First-principles data

At the r2SCAN+rVV10 level, (benzene)(1,3-cyclohexadiene)ruthenium adsorbed on amorphous Al2O3 with 7.2 OH/nm² (surface cell area 1.11 nm²) (remark: not checked against measurements; includes a surface proton's move; one patch of a glass that a learned potential made; the slab has a lower form) shows a molecular adsorption energy, E(surface + molecule) − E(surface) − E(molecule) of -0.98 eV. According to ωB97M-V//r2SCAN+rVV10, tricarbonyl(trimethylenemethane)ruthenium adsorbed on a full inhibitor layer of butylphosphonic acid (bound by BuPO3H2 + OH* → PC4H10O3* + H2O; 0.7 per nm²) on methylated a-SiO2 representing SiOCH, with surface densities of 2.8 nm⁻² for Si-CH3 and 1.4 nm⁻² for OH (surface cell area 1.45 nm²) (remark: not checked against measurements; one patch of a glass that a learned potential made; the slab may have a lower form) has a molecular adsorption energy, E(surface + molecule) − E(surface) − E(molecule) of -0.65 eV. At the optB88-vdW//r2SCAN+rVV10 level, MoOCl4 adsorbed on a full inhibitor layer of butanal (bound by butanal → C4H7O* + ½ H2; 5.9 per nm²) on pristine Mo(110) (surface cell area 1.54 nm²) (remark: not checked against measurements; the adsorbed precursor is ionized, so this holds only at about one per cell) shows a molecular adsorption energy, E(surface + molecule) − E(surface) − E(molecule) of -1.91 eV. At the r2SCAN+rVV10 level, bis(ethylcyclopentadienyl)ruthenium adsorbed on a full inhibitor layer of 3-hexyne (bound by hexyne → C6H9* + ½ H2; 3.2 per nm²) on pristine Ru(0001) (surface cell area 1.57 nm²) (remark: not checked against measurements) shows a molecular adsorption energy, E(surface + molecule) − E(surface) − E(molecule) of -0.77 eV. At the optB88-vdW//r2SCAN+rVV10 level, MoOCl4 adsorbed on a full inhibitor layer of butanethiol (bound by BuSH → C4H9* + S* + ½ H2; 2.7 per nm²), less one molecule per cell, on pristine W(110) (surface cell area 1.48 nm²) (remark: not checked against measurements) shows a molecular adsorption energy, E(surface + molecule) − E(surface) − E(molecule) of -4.70 eV. According to rev-vdW-DF2//r2SCAN+rVV10, WCl5 adsorbed on amorphous HfO2 with 6.7 OH/nm² (surface cell area 1.19 nm²) (remark: not checked against measurements; includes a rearrangement of the surface; one patch of a glass that a learned potential made) has a molecular adsorption energy, E(surface + molecule) − E(surface) − E(molecule) of -2.57 eV. At the optB88-vdW//r2SCAN+rVV10 level, bis(ethylcyclopentadienyl)ruthenium adsorbed on a full inhibitor layer of 2,2,6,6-tetramethyl-3,5-heptanedione (enol) (bound by Hthd → C11H19O2* + ½ H2; 1.3 per nm²) on pristine Cu(111) (surface cell area 1.48 nm²) (remark: not checked against measurements; the inhibitors move aside, over an unknown barrier) shows a molecular adsorption energy, E(surface + molecule) − E(surface) − E(molecule) of -1.03 eV. According to r2SCAN+rVV10, (cyclopentadienyl)tris(dimethylamido)hafnium adsorbed on a full inhibitor layer of trichloro(propyl)silane (bound by Si(nPr)Cl3 + H* → SiC3H7Cl2* + HCl; 2.6 per nm²), less one molecule per cell, on amorphous Si3N4 film surface with NH2 and NH site densities of 4.3 and 4.3 nm⁻², respectively (surface cell area 1.16 nm²) (remark: not checked against measurements; one patch of a glass that a learned potential made; the slab has a lower form) has a molecular adsorption energy, E(surface + molecule) − E(surface) − E(molecule) of -0.72 eV. At the r2SCAN+rVV10 level, HfCl4 adsorbed on a full inhibitor layer of butanal (bound by butanal → C4H7O* + ½ H2; 5.6 per nm²) on clean (100)-oriented TiN surface (surface cell area 1.78 nm²) (remark: not checked against measurements) shows a molecular adsorption energy, E(surface + molecule) − E(surface) − E(molecule) of -0.41 eV. At the HSE06-D3(BJ)//r2SCAN+rVV10 level, butanal adsorbed on Cu2O(100) with 5.6 bridging OH per 100 Å² (model for the native oxide on copper) (surface cell area 1.43 nm²) (remark: not checked against measurements) shows a molecular adsorption energy, E(surface + molecule) − E(surface) − E(molecule) of -0.75 eV.